Compound, Space group, Case, measured, Functional, Remark, IP [eV]
cinnabar cadmium telluride(10-10) surface, -, slab thickness = 9.1 Å, CdTe (phase not stated): ionisation energy = 5.78 eV (photothreshold), r²SCAN, -, 5.2
In2AlAs3(11-20) surface, P3m1, slab thickness = 4.3 Å, -, LDA, -, 5.5
monoclinic hafnium dioxide(001) surface, P21/c, slab thickness = 10.3 Å, -, HSE06@PBE, -, 8.3
MgZnO2(100) surface, Pmn21, slab thickness = 8.3 Å, -, PBE0@PBE, -, 7.6
Ga5P4As(11-20) surface, R3m, slab thickness = 3.9 Å, -, r²SCAN, -, 5.8
wurtzite BeO, P63mc, "(10-10) surface, 9.3 Å film", -, HSE06@PBE, -, 8.4
InAl3AsBi3(010) surface, Cm, slab thickness = 4.4 Å, -, HSE, -, 5.1
Bi3SbSeTe5, -, freestanding sheet, -, PBEsol+D3(BJ), doubtful, 5.3
SiGe(100) surface, Pmma, H-capped slab of thickness 7.9 Å, -, HSE06@PBE, -, 5.0
zinc-blende aluminium phosphide(110) surface, -, slab thickness = 9.7 Å, -, SCAN, -, 6.0
Al2NP(11-20) surface, R3m, slab thickness = 6.9 Å, -, r²SCAN, -, 5.5
TlNaF2(11-20) surface, R-3m, slab thickness = 3.5 Å, -, LDA, -, 6.1